Computed values

IrSr (No. 194) | r2SCAN+rVV10 | electrons per atom (filled shells, Ir 5d): 8.2 | band centre from the Fermi level (filled shells, Ir 5d): -2.84 eV
K2Ca2WO6 (C2/m) | r²SCAN | volume: 15.9 Å³ per atom
NTlYb3 (No. 221) | r²SCAN | unscreened plasma energy of free electrons: 2.13 eV | lowest plasmon: 8.71 eV | sunlight absorbed by an opaque piece: 60 % | daylight through a 10 nm film: 43 % | mean interband ε2 from 800 to 2500 nm: 14
C14H13IN2PdS (No. 2) | HSE06 | calculated band gap: 2.28 eV
Br2Cl5Mn2Tl3 (No. 139) | r2SCAN+U+rVV10 | distance to the next valence band of its spin: 0.00 eV
CoCuF4 (No. 140) | r2SCAN+U | mean Bader charge (Cu): 1.41 e | mean Bader charge (Co): 1.59 e | mean Bader charge (F): -0.75 e
As3Ge11Si18 (No. 1) | r²SCAN | states at the Fermi level: 0.22 per eV per atom
copper(I) perrhenate (CuReO4) (No. 110) | r²SCAN | r2SCAN gap without the coupling: 1.64 eV
disilver sulfide (Ag2S) (No. 63) | r²SCAN | hole mass (along b): 0.29 m_e | hole mass (along a): 1.0 m_e | hole mass (along c): 2.8 m_e [experimental value: Ag2S (β): hole mass 0.23 m_e]
GaIn2 (No. 140) | r²SCAN | mean Bader charge (In): 0.12 e | mean Bader charge (Ga): -0.25 e
AlCaZn (No. 62) | r²SCAN | reflectance (450 nm): 59 % | reflectance (550 nm): 64 % | reflectance (633 nm): 62 % | reflectance (650 nm): 60 %
K2ZnGeBr6 (R3) | r2SCAN+rVV10 | mean Bader charge (K): 0.86 e | mean Bader charge (Zn): 1.01 e | mean Bader charge (Ge): 0.98 e | mean Bader charge (Br): -0.62 e